According to DFT (r2SCAN), CaY3Co [Pm-3m] has a volume-normalized absorption cross section of a small nanosphere in water (400–700 nm) of 19 μm²/μm³ and a volume-normalized absorption cross section of a small nanosphere in water (700–1350 nm) of 6.4 μm²/μm³.

At the DFT (r2SCAN) level, K3HgPb4 [Pmmn] shows a n(Pb 6p) per atom summed over filled states of 2.8 and a centroid of the occupied Pb 6p PDOS (EF = 0) of -2.25 eV.

According to DFT (r2SCAN), CaRhZn2Ga [Imm2] has a n(Ga 4p) per atom summed over filled states of 3.0 and a centroid of the occupied Ga 4p PDOS (EF = 0) of -2.65 eV.

At the DFT (r2SCAN) level, CeCoGe [P4/nmm] shows an unscreened Drude plasma energy of 2.65 eV, a lowest of the three principal unscreened plasma energies of 2.19 eV, a lowest plasmon frequency of 15.03 eV, a −ε1/ε2 at 633 nm of 0.13, a solar-weighted absorptance of an optically thick sample of 49 % and a T_lum (film thickness 10 nm) of 34 %.